DFT results

Q: What does r2SCAN+rVV10 give for BaPdCl4 [Pbcn, orthorhombic]?
A: The energy spacing of the two uppermost valence bands is 0.00 eV.

Task: estimate the DFT-r2SCAN result for Mg2SiO4 [Cmc21].
Answer: energy spacing of the two uppermost valence bands 0.00 eV